Within harmonic transition-state theory on optB88-vdW//rev-vdW-DF2, the reaction C6H6* → CHCHCHCHCHCH* on the (100) surface of iridium (remark: the same calculation in rev-vdW-DF2 missed its lab check on barriers) is found to have a log10 of the forward rate constant in s⁻¹ at 200 °C of -3.5, a log10 of the forward rate constant in s⁻¹ at 300 °C of -0.6, a log10 of the forward rate constant in s⁻¹ at 400 °C of 1.4, a decadic logarithm of the backward rate coefficient in s⁻¹ at 300 °C of 1.9 and a log10 of the probability of reaction per surface impingement from the gas at 300 °C of 0.0.